DFT results

* Rb2NiO2 in I4/mmm, tetragonal: r²SCAN+U elastic constant C11 40.0 GPa, elastic constant C12 21.2 GPa, elastic constant C13 20.8 GPa, elastic constant C33 70.9 GPa, elastic constant C44 9.3 GPa, elastic constant C66 21.9 GPa
* C14H8Cl4K2O5 in C2/c, monoclinic: r²SCAN+rVV10 elastic constant C44 7.7 GPa, elastic constant C55 10.3 GPa, elastic constant C66 4.7 GPa, elastic constant C15 0.7 GPa, elastic constant C25 0.5 GPa, elastic constant C35 0.4 GPa
* Mo2Co5Rh in Amm2: r²SCAN elastic constant C44 131 GPa, elastic constant C55 104 GPa, elastic constant C66 107 GPa
* PtAgZn4 in C2/m, monoclinic: r²SCAN elastic constant C46 -8.3 GPa
* Pd6CuAl2 in Fmmm, orthorhombic: r²SCAN elastic constant C11 244 GPa, elastic constant C12 154 GPa, elastic constant C13 119 GPa, elastic constant C22 210 GPa, elastic constant C23 154 GPa, elastic constant C33 244 GPa
* CaIrPtSi2 in P4/nmm, tetragonal: r²SCAN elastic constant C11 243 GPa, elastic constant C12 111 GPa, elastic constant C13 114 GPa, elastic constant C33 218 GPa, elastic constant C44 64.1 GPa, elastic constant C66 81.5 GPa
* Mg4Co2In5 in P2/m, monoclinic: r²SCAN elastic constant C44 26.0 GPa, elastic constant C55 22.1 GPa, elastic constant C66 24.3 GPa, elastic constant C15 -12.9 GPa, elastic constant C25 2.6 GPa, elastic constant C35 4.6 GPa
* Cs2SiSe4 in C2/m: r²SCAN+rVV10 elastic constant C44 4.9 GPa, elastic constant C55 10.1 GPa, elastic constant C66 6.0 GPa, elastic constant C15 3.9 GPa, elastic constant C25 1.1 GPa, elastic constant C35 -1.8 GPa
* Cs2KPaSe4 in P2/m, monoclinic: r²SCAN+rVV10 elastic constant C44 19.9 GPa, elastic constant C55 12.1 GPa, elastic constant C66 15.0 GPa, elastic constant C15 -1.4 GPa, elastic constant C25 6.7 GPa, elastic constant C35 -2.0 GPa
* Heusler Cu2TiIn in Fm-3m: r²SCAN elastic constant C11 166 GPa, elastic constant C12 119 GPa, elastic constant C44 90.4 GPa
* VPd2Pt3 in P21/m, monoclinic: r²SCAN elastic constant C11 354 GPa, elastic constant C12 193 GPa, elastic constant C13 135 GPa, elastic constant C22 308 GPa, elastic constant C23 184 GPa, elastic constant C33 363 GPa
* TlTaS3 in Pnma, orthorhombic: r²SCAN elastic constant C11 39.2 GPa, elastic constant C12 19.1 GPa, elastic constant C13 28.3 GPa, elastic constant C22 121 GPa, elastic constant C23 15.7 GPa, elastic constant C33 41.1 GPa
* BaEu2CoO5 in Immm: r²SCAN+U elastic constant C44 30.2 GPa, elastic constant C55 82.0 GPa, elastic constant C66 41.0 GPa
* Ca2Pd5Bi in I4mm, tetragonal: r²SCAN elastic constant C11 101 GPa, elastic constant C12 75.5 GPa, elastic constant C13 71.2 GPa, elastic constant C33 86.6 GPa, elastic constant C44 29.0 GPa, elastic constant C66 14.7 GPa
* Hf2Zr3In3 in Immm, orthorhombic: r²SCAN elastic constant C11 138 GPa, elastic constant C12 99.4 GPa, elastic constant C13 81.6 GPa, elastic constant C22 160 GPa, elastic constant C23 59.3 GPa, elastic constant C33 165 GPa
* Sr2YVO6 in C2/m, monoclinic: r²SCAN elastic constant C44 37.4 GPa, elastic constant C55 86.2 GPa, elastic constant C66 36.2 GPa, elastic constant C15 11.0 GPa, elastic constant C25 -14.8 GPa, elastic constant C35 -19.8 GPa
* Ca2Mg3Pt2Ga in Cm: r²SCAN elastic constant C44 42.3 GPa, elastic constant C55 24.5 GPa, elastic constant C66 30.8 GPa, elastic constant C15 -2.4 GPa, elastic constant C25 3.0 GPa, elastic constant C35 -3.5 GPa
* NaVH3BP2O10 in C2/c: r²SCAN+U elastic constant C46 -3.2 GPa
* C10H10O2 in P-1: r²SCAN+rVV10 elastic constant C24 1.3 GPa, elastic constant C25 -0.5 GPa, elastic constant C26 -1.2 GPa, elastic constant C34 -5.6 GPa, elastic constant C35 -1.7 GPa, elastic constant C36 1.4 GPa
* TiRh2 in Pnma, orthorhombic: r²SCAN elastic constant C44 71.2 GPa, elastic constant C55 70.3 GPa, elastic constant C66 94.8 GPa
* Ti4ZnGaN2 in P-6m2, hexagonal: r²SCAN elastic constant C11 320 GPa, elastic constant C12 74.3 GPa, elastic constant C13 98.5 GPa, elastic constant C33 280 GPa, elastic constant C44 114 GPa
* NH4V3O7 in P-1, triclinic: r²SCAN+U+rVV10 elastic constant C45 1.6 GPa, elastic constant C46 0.6 GPa, elastic constant C56 -5.3 GPa
* C17H18O3 in P-1, triclinic: r²SCAN+rVV10 elastic constant C24 0.0 GPa, elastic constant C25 1.7 GPa, elastic constant C26 1.6 GPa, elastic constant C34 -0.6 GPa, elastic constant C35 -1.6 GPa, elastic constant C36 -1.9 GPa
* C7H9CuNO7P2 in P-1, triclinic: r²SCAN+rVV10 elastic constant C24 -0.8 GPa, elastic constant C25 -5.8 GPa, elastic constant C26 9.6 GPa, elastic constant C34 9.5 GPa, elastic constant C35 -2.2 GPa, elastic constant C36 4.3 GPa